Calculated properties

crystal; system; theory; remark; electrical resistivity at T = 295 K for a square cross-section interconnect line with 5 nm width [μΩ-cm]; electrical resistivity at T = 295 K for a square cross-section interconnect line with 10 nm width [μΩ-cm]; electrical resistivity at T = 295 K for a square cross-section interconnect line with 20 nm width [μΩ-cm]; electrical resistivity at T = 295 K for a square cross-section interconnect line with 50 nm width [μΩ-cm]
B1 lutetium monosulfide; averaged over orientations, single crystal with fully diffuse surfaces; PBEsol + a Boltzmann size-effect model; "not checked against measurements; its bulk resistivity comes from a calculation that missed its lab check"; 37.1; 27.6; 23.1; 20.6